DFT results

compound  space group  system  expt.  method  result
TlPd₂Se₃ (thallium palladium selenide)  P-3m1, trigonal  -  -  r2SCAN+rVV10  density 8.04 g/cm3; decomposition energy ΔEd (compound minus competing phases) -49 meV per atom; cohesive energy 3.67 eV per atom; electronic density of states at the Fermi level N(EF) 0.04 per eV per atom
SmAu₄Al₈ intermetallic  I4/mmm, tetragonal  -  -  r2SCAN  density 8.46 g/cm3; decomposition energy ΔEd (compound minus competing phases) 210 meV per atom; electronic density of states at the Fermi level N(EF) 0.32 per eV per atom
marcasite iron disulfide  Pnnm, orthorhombic  -  density 4.9 g/cm³ (marcasite), cohesive energy 3.92 eV per atom (marcasite)  r2SCAN+rVV10  density 4.97 g/cm3; decomposition energy ΔEd (compound minus competing phases) -141 meV per atom; cohesive energy 4.26 eV per atom
SrAl2S4  I-42d  -  -  r2SCAN  density 2.70 g/cm3; decomposition energy ΔEd (compound minus competing phases) 93 meV per atom; cohesive energy 4.58 eV per atom
Pd₂CuAg₅ intermetallic  P4/mmm, tetragonal  -  -  r2SCAN  density 10.62 g/cm3; decomposition energy ΔEd (compound minus competing phases) 42 meV per atom; cohesive energy 3.34 eV per atom; electronic density of states at the Fermi level N(EF) 0.31 per eV per atom
BaPb₃ZnF₁₀ (barium lead zinc fluoride)  Cm, monoclinic  -  -  r2SCAN  density 7.08 g/cm3; decomposition energy ΔEd (compound minus competing phases) 4 meV per atom; cohesive energy 4.28 eV per atom
thiospinel Ir₂CuS₄  Fd-3m, cubic  -  density 7.84 g/cm³ (cuproiridisite)  r2SCAN  density 8.00 g/cm3; decomposition energy ΔEd (compound minus competing phases) -42 meV per atom; cohesive energy 4.77 eV per atom; electronic density of states at the Fermi level N(EF) 0.56 per eV per atom
Sn  P6/mmm  no spin  Sn (I41/amd): cohesive energy 3.12 eV per atom (sublimation energy); Sn (white (β), I41/amd): density 7.28 g/cm³ (298 K)  PBE  density 6.94 g/cm3; cohesive energy 3.13 eV per atom; electronic density of states at the Fermi level N(EF) 0.51 per eV per atom